* Ta2NiS6 (C2/m): r2SCAN+rVV10 nickel 3d occupation number per atom 8.7, occupied Ni 3d band centre relative to E_F -2.16 eV, tantalum 5d occupation number per atom 3.6, sulfur 3p occupation number per atom 4.4, occupied S 3p band centre relative to E_F -3.51 eV
* orthorhombic LaMn5Si3 (#63): DFT (r2SCAN) silicon 3p occupation number per atom 3.4, occupied Si 3p band centre relative to E_F -3.21 eV
* hexagonal Zr3NiCuAuAl3 (#174): DFT (r2SCAN) zirconium 4d occupation number per atom 3.1, occupied Zr 4d band centre relative to E_F -2.10 eV, nickel 3d occupation number per atom 8.8, occupied Ni 3d band centre relative to E_F -2.47 eV, copper 3d occupation number per atom 9.6, occupied Cu 3d band centre relative to E_F -3.61 eV
* monoclinic Pt2GeBi3 (#6): r2SCAN+rVV10 platinum 5d occupation number per atom 8.9, occupied Pt 5d band centre relative to E_F -3.79 eV, germanium 4s occupation number per atom 1.6, occupied Ge 4s band centre relative to E_F -8.34 eV, germanium 4p occupation number per atom 2.6, occupied Ge 4p band centre relative to E_F -3.18 eV
* orthorhombic PbPuO4 (#57): r2SCAN+U plutonium 5f occupation number per atom 4.7, centre of gravity of the occupied Pu 5f states with respect to the top of the valence band -2.11 eV, oxygen 2p occupation number per atom 4.5, centre of gravity of the occupied O 2p states with respect to the top of the valence band -2.84 eV
* Y2CoPtSi4 (Amm2): DFT (r2SCAN) silicon 3p occupation number per atom 2.9, occupied Si 3p band centre relative to E_F -3.87 eV
* tetragonal CaRh2Al2 (#127): DFT (r2SCAN) rhodium 4d occupation number per atom 8.6, occupied Rh 4d band centre relative to E_F -2.76 eV, aluminum 3p occupation number per atom 2.3, occupied Al 3p band centre relative to E_F -3.51 eV
* V3SBr6Cl (Cm): r2SCAN+U+rVV10 vanadium 3d occupation number per atom 3.5, centre of gravity of the occupied V 3d states with respect to the top of the valence band -1.89 eV, sulfur 3p occupation number per atom 4.6, centre of gravity of the occupied S 3p states with respect to the top of the valence band -2.26 eV, bromine 4p occupation number per atom 5.4, centre of gravity of the occupied Br 4p states with respect to the top of the valence band -2.48 eV
* hexagonal CaLaPd4In2 (#187): DFT (r2SCAN) lanthanum 5d occupation number per atom 2.0, occupied La 5d band centre relative to E_F -2.46 eV, lanthanum 4f occupation number per atom 0.2, occupied La 4f band centre relative to E_F -2.38 eV, palladium 4d occupation number per atom 9.4, occupied Pd 4d band centre relative to E_F -3.02 eV
* monoclinic Cu8Fe2O5(PO4)4 (#12): r2SCAN+U oxygen 2p occupation number per atom 5.1, centre of gravity of the occupied O 2p states with respect to the top of the valence band -3.89 eV
* monoclinic Ba8Sn2Bi (#12): DFT (r2SCAN) barium 5p occupation number per atom 6.0, occupied Ba 5p band centre relative to E_F -14.58 eV, tin 5s occupation number per atom 1.8, occupied Sn 5s band centre relative to E_F -6.57 eV, tin 5p occupation number per atom 4.4, occupied Sn 5p band centre relative to E_F -1.21 eV
* tetragonal PdPtZn (#107): DFT (r2SCAN) palladium 4d occupation number per atom 9.5, occupied Pd 4d band centre relative to E_F -2.72 eV, platinum 5d occupation number per atom 9.2, occupied Pt 5d band centre relative to E_F -2.98 eV, zinc 3d occupation number per atom 10, occupied Zn 3d band centre relative to E_F -7.23 eV
* orthorhombic CsPtNpS3 (#63): r2SCAN+rVV10 cesium 5p occupation number per atom 6.0, occupied Cs 5p band centre relative to E_F -8.62 eV, platinum 5d occupation number per atom 8.7, occupied Pt 5d band centre relative to E_F -3.24 eV, neptunium 6d occupation number per atom 2.5, neptunium 5f occupation number per atom 4.0
* rhombohedral Ca2Mg3Al (#166): DFT (r2SCAN) aluminum 3p occupation number per atom 3.5, occupied Al 3p band centre relative to E_F -1.93 eV
* La2PtIn8 (P4/mmm): DFT (r2SCAN) lanthanum 5d occupation number per atom 2.5, occupied La 5d band centre relative to E_F -2.34 eV, lanthanum 4f occupation number per atom 0.2, occupied La 4f band centre relative to E_F -1.21 eV, platinum 5d occupation number per atom 9.0, occupied Pt 5d band centre relative to E_F -3.75 eV
* triclinic Ba2CaV2Si4O14 (#1): r2SCAN+U oxygen 2p occupation number per atom 5.1, centre of gravity of the occupied O 2p states with respect to the top of the valence band -4.77 eV
* monoclinic Sc2Ru3Ga2 (#12): DFT (r2SCAN) scandium 3d occupation number per atom 1.8, occupied Sc 3d band centre relative to E_F -2.15 eV, ruthenium 4d occupation number per atom 7.4, occupied Ru 4d band centre relative to E_F -2.27 eV, gallium 4s occupation number per atom 1.1, occupied Ga 4s band centre relative to E_F -7.33 eV
* VIrP (Pnma): DFT (r2SCAN) vanadium 3d occupation number per atom 4.0, centre of gravity of the occupied V 3d states with respect to the top of the valence band -1.85 eV, iridium 5d occupation number per atom 7.9, centre of gravity of the occupied Ir 5d states with respect to the top of the valence band -4.11 eV, phosphorus 3p occupation number per atom 3.6, centre of gravity of the occupied P 3p states with respect to the top of the valence band -5.94 eV
* HfPtAl (P-62c): DFT (r2SCAN) hafnium 5d occupation number per atom 3.0, occupied Hf 5d band centre relative to E_F -2.87 eV, platinum 5d occupation number per atom 8.8, occupied Pt 5d band centre relative to E_F -4.37 eV, aluminum 3p occupation number per atom 2.4, occupied Al 3p band centre relative to E_F -3.40 eV
* hexagonal Ba4SrAl5Sn (#187): DFT (r2SCAN) barium 5p occupation number per atom 6.0, occupied Ba 5p band centre relative to E_F -14.11 eV, aluminum 3p occupation number per atom 2.6, occupied Al 3p band centre relative to E_F -2.15 eV, tin 5s occupation number per atom 1.7, occupied Sn 5s band centre relative to E_F -6.41 eV
* CaMgS2 (R-3m): DFT (r2SCAN) sulfur 3p occupation number per atom 5.4, centre of gravity of the occupied S 3p states with respect to the top of the valence band -1.77 eV
* tetragonal ordered BaIn1.5Ga2.5 (#115): DFT (r2SCAN) barium 5p occupation number per atom 5.9, occupied Ba 5p band centre relative to E_F -13.99 eV, indium 5s occupation number per atom 1.1, occupied In 5s band centre relative to E_F -5.91 eV, indium 5p occupation number per atom 2.2, occupied In 5p band centre relative to E_F -3.08 eV
* tetragonal Mg5Au3 (#140): DFT (r2SCAN) gold 5d occupation number per atom 9.8, occupied Au 5d band centre relative to E_F -5.19 eV
* tetragonal Cu2InAlS4 (#82): DFT (r2SCAN) sulfur 3p occupation number per atom 4.8, centre of gravity of the occupied S 3p states with respect to the top of the valence band -4.10 eV